Simulation summary

When the (001) surface of CaC2 [Cmcm] (9.5 Å film) is calculated with DFT (LDA), the surface energy per unit area is 1.66 J/m².

We ran PET-OMAD-S (machine-learned potential) on a (010)-oriented surface of Pd₂GeSi [P2₁/m, monoclinic] (thickness t = 3.5 Å) and found that its surface energy per unit area is 1.24 J/m².

We ran DFT-PBEsol on a (0001)-oriented surface of Ga₂Se₃ [P6₁22, hexagonal] (thickness t = 16.0 Å) and found that its surface energy per unit area is 0.10 J/m².

We ran SCAN on a (101̄0)-oriented surface of ZnSiCl₆ [R3̄, rhombohedral] (thickness t = 5.3 Å) (remark: doubtful: it includes the strain energy of another functional's geometry) and found that its surface energy per unit area is -0.23 J/m².